CdGeSe2 [R3m], sheet, 1 layer by DFT (LDA) (remark: doubtful: it includes the strain energy of another functional's geometry) → E_form -0.07 eV atom⁻¹
NaLaNi2O4 [Amm2] by DFT-PBE → E_form -1.66 eV atom⁻¹
Mg2Hf3O8 [P6_3mc] by DFT-r2SCAN → E_form -3.53 eV atom⁻¹
ordered AlSe0.5S0.5 [P3m1], 2D form, 1 monolayer by MACE-MPA-0+D3(BJ) (machine-learned potential) → E_form -0.74 eV atom⁻¹
rock-salt niobium(IV) carbide by DFT-PBE → E_form -0.61 eV atom⁻¹; vs measured: formation enthalpy = -139.8 kJ/mol (NaCl type)
AuHO2 [Pmn2_1] by DFT-r2SCAN (remark: doubtful: it includes the strain energy of another functional's geometry) → E_form -0.29 eV atom⁻¹
ScTaMnCo [P4mm] by DFT-PBE (remark: doubtful: it includes the strain energy of another functional's geometry) → E_form -0.21 eV atom⁻¹
In2SbBi [P4mm] by MACE-MPA-0 (machine-learned potential) (remark: doubtful: it includes the strain energy of another functional's geometry) → E_form 0.02 eV atom⁻¹